DFT results

formula; space group; theory; magnetic moment per atom [Bohr magnetons per atom]
CrO(PO4); P-1; r2SCAN+U+rVV10; 0.14
Ce2AlGe6; C2/m, monoclinic; DFT (r2SCAN); 0.00